* a Si dangling bond (backed by two C and one N) near the interface of nitrided SiO2 on 4H-SiC(11-20), 0.6 Å into the 4H-SiC from interface 2, total charge 0, reaction: Si• + HF → Si-F + H: RPBE (remark: one path at one site in one model; not checked against measurements) forward activation energy 0.60 eV, energy of the transition state relative to the final state 1.43 eV, reaction energy (negative = exothermic) -0.83 eV
* near-interfacial Si DB (back bonds to 2 O and 1 Si) in the SiO2/Si0.75Ge0.25(110) structure with Si0.75Ge0.25 constrained in-plane to the Si lattice, 1.4 Å into the amorphous SiO2 from interface 1, total charge 0, reaction: Si• + H2O → Si-OH + H: HISS (remark: one path at one site in one model; the released atom ends up bonded, not free; an end point may not be fully relaxed; more than one step, with one saddle converged; the path dips below its start; not checked against measurements) forward activation energy 0.59 eV
* a regular O atom near the interface of amorphous SiO2 on amorphous InGaZnO4 (model 2), 4.4 Å into the amorphous InGaZnO4 from interface 2, total charge +1, reaction: O-H → H on another O, sought towards the channel's middle: r²SCAN (remark: one path at one site in one model; not checked against measurements) forward activation energy 0.93 eV
* regular O atom near the interface of amorphous Al2O3 on β-Ga2O3(-201), 1.4 Å into the amorphous Al2O3 from interface 1, total charge +1, reaction: O-H → H on another O, sought towards the channel's middle: r²SCAN (remark: one path at one site in one model; not checked against measurements) forward activation energy 0.29 eV, energy of the transition state relative to the final state 0.50 eV, reaction energy (negative = exothermic) -0.21 eV
* a Si dangling bond (backed by two O and one Si) near the interface of SiO2 on Si(110), 1.4 Å into the amorphous SiO2 from interface 1, total charge 0, reaction: Si-H → bare Si + H in a nearby bond: HSE06 (remark: one path at one site in one model; the bonds that change differ from those named; a lower spin state wasn't relaxed; this method missed its lab check) forward activation energy 3.23 eV, energy of the transition state relative to the final state 0.81 eV
* vacant O site near the boundary between non-crystalline Al2O3 and non-crystalline In3GaZn2O8, 2.4 Å into the amorphous In3GaZn2O8 from interface 2, total charge 0, reaction: the O vacancy + H2 → 2 H on its cations: RPBE (remark: one path at one site in one model; not checked against measurements) forward activation energy 1.35 eV, energy of the transition state relative to the final state 0.47 eV, reaction energy (negative = exothermic) 0.89 eV
* near-interface Si dangling bond with three Si neighbours in HfO2/SiO2/Si(001), 0.4 Å into the Si from interface 1, the upper (001) face of Si against SiO2, total charge 0, reaction: Si-H → bare Si + H in a nearby bond: RPBE (remark: one path at one site in one model; the same calculation in HSE06 missed its lab check) forward activation energy 2.29 eV
* a Ga dangling bond (backed by two As and one O) near the interface of Al2O3 on Ga-terminated GaAs(001), 0.8 Å into the GaAs from interface 1, the upper cation-terminated (001) face of GaAs against Al2O3, total charge 0, reaction: Ga-H + HF → Ga-F + H2: HSE06 (remark: one path at one site in one model; the start was held apart, and is no minimum; a doubtful saddle; no saddle lies above both ends; not checked against measurements) forward activation energy 0.00 eV
* threefold-coordinated Ga atom with one dangling bond and three N neighbours, near the interface between Si3N4 and the polar faces of GaN, 0.6 Å into the GaN from interface 1, the Ga face, (0001), of GaN against Si3N4, total charge 0, reaction: among the atoms of Ga-H + HF, a step that breaks Ga-H, Ga-F, Si-F and N-H and forms Ga-F and H-H: r2SCAN+rVV10 (remark: one path at one site in one model; a more direct path may be much lower; not checked against measurements) forward activation energy 1.53 eV, energy of the transition state relative to the final state 1.07 eV
* a Ga dangling bond (backed by three As) near the interface of HfO2 on GaAs(110), 1.0 Å into the GaAs from interface 2, the lower (110) face of GaAs against HfO2, total charge +1, reaction: Ga-H + H in a bond of the channel → bare Ga + H2: r²SCAN (remark: one path at one site in one model; the bonds that change differ from those named; not checked against measurements) forward activation energy 0.99 eV, energy of the transition state relative to the final state 0.66 eV, reaction energy (negative = exothermic) 0.33 eV
* regular Si-Si bond near the Si4O5N2/Si(001) interface, 1.0 Å into the Si from interface 1, total charge 0, reaction: Si-Si + H2 → Si-H + H-Si: r²SCAN (remark: one path at one site in one model; not checked against measurements) forward activation energy 2.12 eV, energy of the transition state relative to the final state 1.66 eV, reaction energy (negative = exothermic) 0.46 eV
* N vacancy near the Si3N4/Al0.25Ga0.75N interface, polar faces of Al0.25Ga0.75N, 1.4 Å into the Al0.25Ga0.75N from interface 1, the metal face, (0001), of Al0.25Ga0.75N against Si3N4, total charge +2, reaction: H in the N vacancy → the vacancy + H on a nearby anion: r²SCAN (remark: one path at one site in one model; not checked against measurements) forward activation energy 2.25 eV
* dangling bond on a silicon atom with two Si and one O nearest neighbors, in the vicinity of the interface of the Si(001)/SiO2/Hf0.5Zr0.5O2 stack, 0.5 Å into the Si from interface 4, the lower (001) face of Si against SiO2, total charge 0, reaction: Si• + H2 → Si-H + H: r2SCAN+rVV10 (remark: one path at one site in one model; the released atom ends up bonded, not free; the same calculation in HSE06 missed its lab check) forward activation energy 1.08 eV, energy of the transition state relative to the final state 1.41 eV, reaction energy (negative = exothermic) -0.34 eV
* threefold-coordinated Ga atom with one dangling bond and three N neighbours, near the interface between SiO2 and the polar faces of GaN, 0.7 Å into the GaN from interface 1, the Ga face, (0001), of GaN against SiO2, total charge 0, reaction: Ga-H + H2O → Ga-OH + H2: RPBE (remark: one path at one site in one model; an end point may not be fully relaxed; more than one step, with one saddle converged; not checked against measurements) forward activation energy 2.66 eV
* nitrogen vacancy near the Al2O3/GaN(0001) interface, 6.2 Å into the GaN from interface 2, the N face, (000-1), of GaN against Al2O3, total charge +1, reaction: the N vacancy + H2 → 2 H on its cations: HSE06 (remark: one path at one site in one model; not checked against measurements) forward activation energy 0.15 eV, energy of the transition state relative to the final state 2.04 eV, reaction energy (negative = exothermic) -1.89 eV
* an S vacancy near the interface of amorphous SiO2 on monolayer MoS2, 1.5 Å into the monolayer MoS2 from interface 1, total charge +2, reaction: H in the S vacancy + H on a nearby anion → the vacancy + H2: r2SCAN+rVV10 (remark: one path at one site in one model; the H2 is bound to the site; not checked against measurements) forward activation energy 0.27 eV, energy of the transition state relative to the final state 0.08 eV, reaction energy (negative = exothermic) 0.19 eV